Computed values

| formula | symmetry | method | result |
|---|---|---|---|
| Ag5Pt7 | Pmm2, #25 | DFT-r2SCAN | ε″ (interband, 0.5 eV) 142; ε″ (interband, 0.75 eV) 72; ε″ (interband, 1 eV) 48; ε″ (interband, 1.25 eV) 35; ε″ (interband, 1.5 eV) 26; ε″ (interband, 2 eV) 17 |
| Cu3VZn2 | P4/mmm, #123 | DFT-r2SCAN | ε″ (interband, 3 eV) 14; ε″ (interband, 5 eV) 7.4 |
| TiNb14Sn | P4/mmm | DFT-r2SCAN | ε″ (interband, 3 eV) 19; ε″ (interband, 5 eV) 16 |
| Br12Mg3Tl5 | P-62m, #189 | r2SCAN+rVV10 | ε″ (interband, 3 eV) 0.22; ε″ (interband, 5 eV) 4.1 |
| Al5FeIr4 | P4/mmm, #123 | DFT-r2SCAN | ε″ (interband, 0.5 eV) 21; ε″ (interband, 0.75 eV) 15; ε″ (interband, 1 eV) 17; ε″ (interband, 1.25 eV) 18; ε″ (interband, 1.5 eV) 19; ε″ (interband, 2 eV) 14 |
| CMo2Si2Y | P4/mmm, #123 | DFT-r2SCAN | ε″ (interband, 0.5 eV) 49; ε″ (interband, 0.75 eV) 35; ε″ (interband, 1 eV) 29; ε″ (interband, 1.25 eV) 24; ε″ (interband, 1.5 eV) 25; ε″ (interband, 2 eV) 23 |
| CeIr3 | R-3m, #166 | DFT-r2SCAN | ε″ (interband, 0.5 eV) 100; ε″ (interband, 0.75 eV) 83; ε″ (interband, 1 eV) 74; ε″ (interband, 1.25 eV) 61; ε″ (interband, 1.5 eV) 50; ε″ (interband, 2 eV) 33 |
| La2Ir3ZnAs4 | P-4m2 | DFT-r2SCAN | ε″ (interband, 3 eV) 14; ε″ (interband, 5 eV) 9.5 |
| La2Ru2In | Immm | DFT-r2SCAN | ε″ (interband, 3 eV) 17; ε″ (interband, 5 eV) 6.4 |
| Au5InTe | P4/mmm, #123 | DFT-r2SCAN | ε″ (interband, 0.5 eV) 93; ε″ (interband, 0.75 eV) 63; ε″ (interband, 1 eV) 37; ε″ (interband, 1.25 eV) 29; ε″ (interband, 1.5 eV) 20; ε″ (interband, 2 eV) 13 |
| Sc3ZrC2S2 | P3m1 | DFT-r2SCAN | ε″ (interband, 0.5 eV) 4.2; ε″ (interband, 0.75 eV) 4.9; ε″ (interband, 1 eV) 0.05; ε″ (interband, 1.25 eV) 0.05; ε″ (interband, 1.5 eV) 1.6; ε″ (interband, 2 eV) 7.7 |
| GaNTiV | P-3m1, #164 | DFT-r2SCAN | ε″ (interband, 0.5 eV) 70; ε″ (interband, 0.75 eV) 47; ε″ (interband, 1 eV) 25; ε″ (interband, 1.25 eV) 25; ε″ (interband, 1.5 eV) 21; ε″ (interband, 2 eV) 25 |
| Al3CuY2Zn4 | P-4m2, #115 | DFT-r2SCAN | ε″ (interband, 3 eV) 16; ε″ (interband, 5 eV) 7.8 |
| CuMnRhSn | F-43m, #216 | DFT-r2SCAN | ε″ (interband, 0.5 eV) 30; ε″ (interband, 0.75 eV) 15; ε″ (interband, 1 eV) 6.0; ε″ (interband, 1.25 eV) 5.4; ε″ (interband, 1.5 eV) 8.9; ε″ (interband, 2 eV) 14 |
| Ag5AlPd6 | Cmmm, #65 | DFT-r2SCAN | ε″ (interband, 0.5 eV) 32; ε″ (interband, 0.75 eV) 30; ε″ (interband, 1 eV) 30; ε″ (interband, 1.25 eV) 28; ε″ (interband, 1.5 eV) 24; ε″ (interband, 2 eV) 16 |
| Cu3O12Rh4Y | Im-3, #204 | r2SCAN+U | ε″ (interband, 0.5 eV) 15; ε″ (interband, 0.75 eV) 8.0; ε″ (interband, 1 eV) 4.6; ε″ (interband, 1.25 eV) 2.2; ε″ (interband, 1.5 eV) 1.0; ε″ (interband, 2 eV) 6.6 |
| Sc2IrZn16 | R3m | DFT-r2SCAN | ε″ (interband, 0.5 eV) 118; ε″ (interband, 0.75 eV) 75; ε″ (interband, 1 eV) 51; ε″ (interband, 1.25 eV) 36; ε″ (interband, 1.5 eV) 24; ε″ (interband, 2 eV) 21 |
| BaGa3Zn | I4mm, #107 | DFT-r2SCAN | ε″ (interband, 3 eV) 19; ε″ (interband, 5 eV) 5.4 |
| AmO8Tc2 | P-3m1, #164 | r2SCAN+rVV10 | ε″ (interband, 0.5 eV) 15; ε″ (interband, 0.75 eV) 17; ε″ (interband, 1 eV) 9.0; ε″ (interband, 1.25 eV) 3.2; ε″ (interband, 1.5 eV) 1.5; ε″ (interband, 2 eV) 0.54 |
| GaRu5V4 | P4/mmm, #123 | DFT-r2SCAN | ε″ (interband, 3 eV) 32; ε″ (interband, 5 eV) 12 |
| Mg2P2Y | P-3m1, #164 | DFT-r2SCAN | ε″ (interband, 0.5 eV) 0.09; ε″ (interband, 0.75 eV) 0.94; ε″ (interband, 1 eV) 2.5; ε″ (interband, 1.25 eV) 7.0; ε″ (interband, 1.5 eV) 5.6; ε″ (interband, 2 eV) 2.4 |
| AlCMnSc2 | P4/mmm, #123 | DFT-r2SCAN | ε″ (interband, 3 eV) 15; ε″ (interband, 5 eV) 7.0 |
| CuNi6V2 | P4_2/mnm, #136 | DFT-r2SCAN | ε″ (interband, 3 eV) 21; ε″ (interband, 5 eV) 6.0 |
| Pd5SbSn | P4/mmm, #123 | DFT-r2SCAN | ε″ (interband, 0.5 eV) 60; ε″ (interband, 0.75 eV) 60; ε″ (interband, 1 eV) 41; ε″ (interband, 1.25 eV) 32; ε″ (interband, 1.5 eV) 31; ε″ (interband, 2 eV) 19 |
| AuBa2In7 | P4mm, #99 | DFT-r2SCAN | ε″ (interband, 0.5 eV) 44; ε″ (interband, 0.75 eV) 29; ε″ (interband, 1 eV) 19; ε″ (interband, 1.25 eV) 23; ε″ (interband, 1.5 eV) 30; ε″ (interband, 2 eV) 21 |
| AuPd4 | Immm, #71 | DFT-r2SCAN | ε″ (interband, 0.5 eV) 104; ε″ (interband, 0.75 eV) 55; ε″ (interband, 1 eV) 40; ε″ (interband, 1.25 eV) 32; ε″ (interband, 1.5 eV) 26; ε″ (interband, 2 eV) 17 |
| AuInLa | Pnma, #62 | DFT-r2SCAN | ε″ (interband, 0.5 eV) 36; ε″ (interband, 0.75 eV) 41; ε″ (interband, 1 eV) 32; ε″ (interband, 1.25 eV) 26; ε″ (interband, 1.5 eV) 20; ε″ (interband, 2 eV) 21 |
| GaPt5Zr | P4/mmm, #123 | DFT-r2SCAN | ε″ (interband, 3 eV) 24; ε″ (interband, 5 eV) 9.6 |
| HfRhPtIn | I-4m2 | DFT-r2SCAN | ε″ (interband, 3 eV) 17; ε″ (interband, 5 eV) 12 |
| Nb3NiRu2 | Cmmm, #65 | DFT-r2SCAN | ε″ (interband, 0.5 eV) 102; ε″ (interband, 0.75 eV) 71; ε″ (interband, 1 eV) 54; ε″ (interband, 1.25 eV) 43; ε″ (interband, 1.5 eV) 36; ε″ (interband, 2 eV) 30 |
| In8Mg | I4/mmm, #139 | DFT-r2SCAN | ε″ (interband, 3 eV) 3.8; ε″ (interband, 5 eV) 0.82 |
| Ca2Cu | Pnma | DFT-r2SCAN | ε″ (interband, 0.5 eV) 76; ε″ (interband, 0.75 eV) 43; ε″ (interband, 1 eV) 34; ε″ (interband, 1.25 eV) 26; ε″ (interband, 1.5 eV) 18; ε″ (interband, 2 eV) 7.5 |